Simulation summary

Calculations on the MgTe2(100) (Pa-3)/SrO2(001) (I4/mmm) heterojunction with r2SCAN+rVV10 with HSE06 band edges yield a valence offset (film less substrate) of 0.79 eV and a conduction offset (film less substrate) of -2.17 eV.
With r2SCAN+rVV10 with HSE06 band edges, we obtain for LaTaO4(100) (P21/c) contacted by PtSi(101) (Pnma) (remark: this method failed a lab check: a barrier's change between two metals on one substrate) an electron barrier of 2.27 eV and a hole barrier of 2.73 eV.
With r2SCAN+rVV10, we obtain for a film of Zr(0001) (P63/mmc) on SrWO4(101) (I41/a) a shortest distance across of 2.05 Å and an interface dipole of 2.81 eV.
Calculations on Pt(111) bonded to MoO3(100) with r2SCAN+rVV10 with HSE06 band edges yield an electron barrier of 0.41 eV.